With r2SCAN+rVV10, we obtain for the reaction C2H5S2* + H* → ethanedithiol at a full inhibitor layer of 1,2-ethanedithiol (bound by ethanedithiol + OH* → C2H5S2* + H2O; 3.3 per nm²) on amorphous HfO2 film surface with an areal OH density of 6.7/nm² (slab cell with a surface area of 1.19 nm²) (remark: one patch of a glass that a learned potential made) a Bader charge of the reacting O atom at the transition state of -1.31 e, a Bader charge of the reacting H atom at the transition state of 0.33 e and a Bader charge of the reacting S atom at the transition state of -0.46 e.